Computed values

Calculations on the (100) surface of NaCoGa6 (P4/mmm) (no spin) with DFT (r2SCAN) yield a γ_surf of 0.84 J m-2. Calculations on the In5Al7S18 (001) surface (No. 1) with DFT (r2SCAN) (remark: may be polar) yield a γ_surf of 0.57 J m-2. Calculations on johachidolite (CaAlB3O7) with hybrid DFT (HSE06) yield a computed energy band gap of 7.28 eV. With DFT (r2SCAN), we obtain for Ti2GeO6 (Cc) a net magnetization of 0.00 μB per atom. Calculations on Ru15Os16IrSi32 (No. 229) with DFT (r2SCAN) yield a bulk modulus K of 301 GPa. Calculations on Mg8Ta4O17 (C2) (no spin) with r2SCAN+U yield an enthalpy of formation of -3.07 eV per atom. With r2SCAN+rVV10, we obtain for SrSnF4 (Pcca) a net magnetization of 0.00 μB per atom. Calculations on Cu4GeS2F4 (P4/mnc) with r2SCAN+rVV10 yield an enthalpy of formation of -1.09 eV per atom. With r2SCAN+rVV10, we obtain for K47Mg8Hg2I63 (No. 25) an enthalpy of formation of -1.52 eV per atom. Calculations on the Gd4IrTe3 (0001) surface (No. 166) with r2SCAN+rVV10 yield a γ_surf of 0.81 J m-2. With DFT (r2SCAN), we obtain for the ZrCuSn (10-13) surface (No. 194) a vacuum work function of 3.87 eV. With r2SCAN+rVV10, we obtain for Li2Sn2TeSe2 (No. 166) a bulk modulus K of 44 GPa. With DFT (r2SCAN), we obtain for Nb5N6 (No. 65) a mass per unit volume of 7.34 g/cm³, an E_compound − E_competing phases of 100 meV per atom, a crystal binding energy relative to isolated atoms of 6.72 eV per atom and a total DOS at the Fermi energy of 0.33 per eV per atom. Calculations on Be5Ge2Si3N10 (C222) with DFT (r2SCAN) yield a bulk modulus K of 233 GPa. Calculations on the (110) surface of LaCo9Ge4 (I4/mcm) with DFT (r2SCAN) yield a vacuum work function of 3.62 eV. With r2SCAN+D4, we obtain for the (0001) surface of Nb2CI2 (P-3m1) a γ_surf of 0.13 J m-2. With G0W0 from r2SCAN, we obtain for Ge7Se12Cl4 (P-4) a computed QP gap at the G0W0 level of 3.20 eV. With r2SCAN+rVV10, we obtain for Mn4Fe(OH)10F9·2H2O (P1) a largest site-resolved magnetic moment of 3.89 μ_B, a magnetic polarization J of 0.15 T and an E(lowest non-FM order) − E(FM) of -5 meV per magnetic atom. Calculations on BeSi4O9 (No. 5) with hybrid DFT (HSE06) yield a computed energy band gap of 7.68 eV. With r2SCAN+D4, we obtain for TaTeSe (No. 12) an average surface energy γ_avg of the Wulff particle of 0.31 J m-2, an area fraction of the dominant facet family in the Wulff shape of 45 %, an equilibrium morphology flatness of 2.07, an elongation of the equilibrium morphology of 1.02, a Wulff crystal sphericity of 0.82 and an energy of formation for a particle 5 nanometres in size of -0.591 eV per atom. With r2SCAN+rVV10, we obtain for Rb2GdScO4 (No. 10) a largest site-resolved magnetic moment of 6.85 μ_B, a magnetic polarization J of 0.00 T and an E(lowest non-FM order) − E(FM) of -2 meV per magnetic atom. With r2SCAN+rVV10, we obtain for Cs9SbTe3 (Pm-3m) a mass per unit volume of 3.97 g/cm³, an E_compound − E_competing phases of 43 meV per atom and a crystal binding energy relative to isolated atoms of 2.34 eV per atom. Calculations on HfTi3C3N (No. 160) with DFT (r2SCAN) yield a computed energy band gap of 0.00 eV. Calculations on HfZr2Se2 (No. 139) with r2SCAN+rVV10 yield a modulus of rigidity (G) of 51 GPa and a Young modulus of 124 GPa. With DFT (r2SCAN), we obtain for Re5B2P (No. 140) a net magnetization of 0.00 μB per atom. Calculations on MgGa2Te4 (No. 82) with r2SCAN+rVV10 yield a mass per unit volume of 5.01 g/cm³, an E_compound − E_competing phases of -5 meV per atom and a crystal binding energy relative to isolated atoms of 3.13 eV per atom. With r2SCAN+rVV10, we obtain for ZrTiSe4 (No. 10) an enthalpy of formation of -1.42 eV per atom. With DFT (r2SCAN), we obtain for Heusler Ru2TiSn (No. 225) a mass per unit volume of 10.02 g/cm³, an E_compound − E_competing phases of -137 meV per atom and a crystal binding energy relative to isolated atoms of 5.78 eV per atom. Calculations on Nb3Ni4P4S4 (No. 160) with DFT (r2SCAN) yield a mass per unit volume of 5.24 g/cm³, an E_compound − E_competing phases of 125 meV per atom, a crystal binding energy relative to isolated atoms of 4.99 eV per atom and a total DOS at the Fermi energy of 0.38 per eV per atom. Calculations on ZrIrHg (Cmcm) with DFT (LDA) yield a modulus of rigidity (G) of 61 GPa and a Young modulus of 166 GPa. Calculations on monazite CePO4 with r2SCAN+U yield a mass per unit volume of 5.16 g/cm³ and an E_compound − E_competing phases of -213 meV per atom. When it is measured, the density is 5.22 g/cm³ (298 K). With DFT (r2SCAN), we obtain for LaMg34B70 (P6/m) a net magnetization of 0.00 μB per atom.